Calculated properties

Within transition-state theory on ωB97M-V//r²SCAN+rVV10, the reaction PhSH → SPh* + H* (by S-H scission; PhSH = benzenethiol) on amorphous Al2O3 with 7.2×10¹⁴ OH/cm² (surface cell area 1.11 nm², p = 10 Pa) (remark: r2SCAN+rVV10 missed its lab check on sticking probabilities; one patch of a glass that a learned potential made; the product can fall back, so it assumes a further step that takes 1 s; the slab has a lower form; with estimated vibrations) is found to have a log10(net TOF / s⁻¹) at 150 °C, without competing reactions of -4.4, a log10(net TOF / s⁻¹) at 250 °C, without competing reactions of -6.5, a log10(net TOF / s⁻¹) at 350 °C, without competing reactions of -7.9 and a log10(net TOF / s⁻¹) at 450 °C, without competing reactions of -8.9.
Within transition-state theory on r²SCAN+rVV10, the reaction O-H* + Mo(C6H6)2 → O-Mo(C6H6)(C6H6·H)* at a full inhibitor layer of (dimethylamino)trimethylsilane (bound by SiMe3(NMe2) + H* → SiC3H9* + C2H7N; 2.8 per nm²) on amorphous SiO2 with 4.1×10¹⁴ OH/cm² (surface cell area 1.45 nm², p = 10 Pa) (remark: not checked against measurements; a spectator ligand has slipped on or left its metal; a structure isn't fully relaxed; one patch of a glass that a learned potential made; the product can fall back, so it assumes a further step that takes 1 s; the slab has a lower form; with estimated vibrations) is found to have a log10(net TOF / s⁻¹) at 150 °C, without competing reactions of -34.5, a log10(net TOF / s⁻¹) at 250 °C, without competing reactions of -30.5 and a log10(net TOF / s⁻¹) at 350 °C, without competing reactions of -27.9.
Within transition-state theory on rev-vdW-DF2//r²SCAN+rVV10, the reaction MoCl4* + H2 → MoHCl3* + HCl on amorphous HfO2 with 6.7 OH per nm², carrying the product of MoCl5 → MoCl4* + Cl* (1.19 nm² cell, gas at 10 Pa) (remark: not checked against measurements; one patch of a glass that a learned potential made) is found to have a log10(net TOF / s⁻¹) at 150 °C, without competing reactions of -10.7, a log10(net TOF / s⁻¹) at 250 °C, without competing reactions of -8.1, a log10(net TOF / s⁻¹) at 350 °C, without competing reactions of -6.3 and a log10(net TOF / s⁻¹) at 450 °C, without competing reactions of -5.1.
The reaction Ru(acac)2(CO)2 → Ru(acac)2(CO)* + CO* (Ru(acac)2(CO)2 = bis(acetylacetonato)dicarbonylruthenium) at a full inhibitor layer of (dimethylamino)trimethylsilane (bound by SiMe3(NMe2) → SiC5H14N* + ½ H2; 1.9 per nm²) on clean Ru(0001) (surface cell area 1.57 nm², p = 10 Pa) was studied in transition-state theory on rev-vdW-DF2//r²SCAN+rVV10 (remark: not checked against measurements; a lower path may exist; from a constrained structure, not a true saddle; the inhibitors move aside, over an unknown barrier; the product can fall back, so it assumes a further step that takes 1 s; the top may be a constrained point on the way into the layer; with estimated vibrations), where its log10(net TOF / s⁻¹) at 150 °C, without competing reactions equals -6.6, its log10(net TOF / s⁻¹) at 250 °C, without competing reactions equals -6.8 and its log10(net TOF / s⁻¹) at 350 °C, without competing reactions equals -8.2.
The reaction N-H* + Hf(OtBu)4 → N-Hf(OtBu)3* + tBuOH (Hf(OtBu)4 = tetrakis(tert-butoxo)hafnium) at a full inhibitor layer of butanal (bound by butanal → C4H8O*; 0.9 per nm²) on amorphous Si3N4 with 4.3 NH2 and 4.3 NH per nm² (1.16 nm² cell, gas at 10 Pa) was studied in transition-state theory on rev-vdW-DF2//r²SCAN+rVV10 (remark: not checked against measurements; an unconfirmed saddle; crowded by its periodic images; its edge-sharing tetrahedra may be unusually reactive; one patch of a glass that a learned potential made; the separated products may be too high; the slab has a lower form; with estimated vibrations), where its log10(net TOF / s⁻¹) at 150 °C, without competing reactions equals -1.9, its log10(net TOF / s⁻¹) at 250 °C, without competing reactions equals -2.9 and its log10(net TOF / s⁻¹) at 350 °C, without competing reactions equals -3.5.
The reaction HexSH → C6H13S* + H* (by S-H scission, on the surface's metal atoms; HexSH = hexanethiol) on bare TiN(100) (1.16 nm² cell, gas at 10 Pa) was studied in transition-state theory on optB88-vdW//r²SCAN+rVV10 (remark: r2SCAN+rVV10 missed its lab check on sticking probabilities; a structure isn't fully relaxed; assumes that the H is carried off; crowded by its periodic images; with estimated vibrations), where its log10(net TOF / s⁻¹) at 150 °C, without competing reactions equals 4.4, its log10(net TOF / s⁻¹) at 250 °C, without competing reactions equals 4.3, its log10(net TOF / s⁻¹) at 350 °C, without competing reactions equals 4.1 and its log10(net TOF / s⁻¹) at 450 °C, without competing reactions equals 3.5.
The reaction HCOOH → CHO2* + H* (by C-H scission) on clean W(110) (surface cell area 1.13 nm², p = 10 Pa) was studied in transition-state theory on optB88-vdW//r²SCAN+rVV10 (remark: r2SCAN+rVV10 missed its lab check on sticking probabilities), where its log10(net TOF / s⁻¹) at 150 °C, without competing reactions equals 4.6, its log10(net TOF / s⁻¹) at 250 °C, without competing reactions equals 4.5, its log10(net TOF / s⁻¹) at 350 °C, without competing reactions equals 4.5 and its log10(net TOF / s⁻¹) at 450 °C, without competing reactions equals 4.5.